First-principles data

compound  space group  theory  result
calcium silver gold germanide CaAg₂Au₄Ge  R3̄m  r2SCAN meta-GGA  intraband plasma frequency 5.28 eV; Fermi velocity vF (rms) 8.87 ×10⁵ m/s; product of electrical resistivity ρ and carrier mean free path λ 16.5 ×10⁻¹⁶ Ω m²; lowest free-carrier plasma energy 5.12 eV; maximum plasma energy ħω_p 5.59 eV; ρλ product along the best axis 14.1 ×10⁻¹⁶ Ω m²
K2Si4O9  P-1  HSE06 hybrid DFT  computed electronic band gap 6.27 eV
potassium magnesium oxide K₂Mg₃O₄  C2/c  r2SCAN meta-GGA  electron band mass 0.42 m_e
cesium barium tin selenide Cs₄BaSn₃Se₉  R3  r2SCAN+rVV10  heat of formation -1.16 eV/atom
Y-Mg-Ag compound Y₄Mg₃Ag  P4/mmm  r2SCAN meta-GGA  volume per atom 26.7 Å³/atom
calcium indium fluoride CaIn₂F₆  C2/c  r2SCAN shifted to the HSE06 gap  n(0) 1.73; ε_inf 3.00; RI at 589 nm 1.78; double refraction at long wavelengths 0.173; optical anisotropy Δn (589 nm) 0.230; constringence 19
Ti-Ru-Al compound Ti₅Ru₆Al  Immm  r2SCAN meta-GGA  first-neighbor distance r(Ti–Ru) 2.60 angstrom; first-neighbor distance r(Ru–Al) 2.65 angstrom
calcium titanium tantalum nitride Ca₂TiTaN₄  P2/m  r2SCAN meta-GGA  reflectance (λ = 450 nm) 31 %; reflectance (λ = 550 nm) 27 %; reflectance (λ = 633 nm) 18 %; reflectance (λ = 650 nm) 16 %
Sr-Ag-Zn-Sn compound Sr₂Ag₃Zn₄Sn  P4̄m2  r2SCAN meta-GGA  volume-normalized absorption cross section of a small nanosphere in water (400–700 nm) 24 μm²/μm³; volume-normalized absorption cross section of a small nanosphere in water (700–1350 nm) 4.6 μm²/μm³
In₂Te₂S  C2/m  r2SCAN+rVV10  average net Bader charge per In atom 1.01 e; average net Bader charge per Te atom -0.56 e; average net Bader charge per S atom -0.89 e
bismuth palladium oxide Bi₄PdO₇  C2/m  r2SCAN shifted to the HSE06 gap  refractive index approximately perpendicular to (001) at a wavelength of 589 nm 2.61; b-axis refractive index at 589 nm 2.79; refractive index at 589 nm in a direction 8° from the a axis 2.99
La-Co-Al compound LaCoAl₄  Cmcm  r2SCAN meta-GGA  reflectance (λ = 450 nm) 57 %; reflectance (λ = 550 nm) 55 %; reflectance (λ = 633 nm) 54 %; reflectance (λ = 650 nm) 53 %
Hf-Pt-Cu compound HfPt₆Cu  P4/mmm  r2SCAN meta-GGA  PDOS(EF) of hafnium 5d orbitals per eV per atom of Hf 0.33; PDOS(EF) of platinum 5d orbitals per eV per atom of Pt 0.91; PDOS(EF) of copper 3d orbitals per eV per atom of Cu 0.43
YFe2Ga2B  P4/mmm  r2SCAN meta-GGA  number of 4d electrons per yttrium atom in filled states 2.1; occupied Y 4d band center relative to the Fermi level -2.71 eV; number of 3d electrons per iron atom in filled states 6.8; occupied Fe 3d band center relative to the Fermi level -2.64 eV; number of 4s electrons per gallium atom in filled states 1.1; occupied Ga 4s band center relative to the Fermi level -7.14 eV
Co(AsF₃)₂(AsF₆)₂  P2₁/c  r2SCAN+U+rVV10  heat of formation -2.29 eV/atom
TiCrGe  Pnma  r2SCAN meta-GGA  density of electronic states at εF 0.53 per eV per atom